[GGA-PBE] LaRhPtGa3 (P-6m2): net magnetic moment = 0.00 μB/atom
[r²SCAN+rVV10 with independent particles and HSE06's gap] Cs2Rb2BiH (Cmc21), gap: HSE06, wavelength: 589, thickness: 500: electronic permittivity by independent particles = 6.44